Simulation summary

With r2SCAN ΔSCF on r2SCAN+rVV10 geometries, we obtain for an Al atom (bonded to 3 Cl, and to 3 O of the surface) of intact adsorbed AlCl3 on AlN(0001) with H2O adsorbed on a quarter of the first-layer Al atoms and OH on all the others (adsorption density 1.00 nm⁻²) (remark: its lab check passed, but had no case like this; the slab has an unscreened polarization field; the surface is metastable, as it has a lower form; a bond of the surface opens) a final-state (screening) part of the Al 2p3/2 shift (relative to the substrate's own line) of 0.47 eV.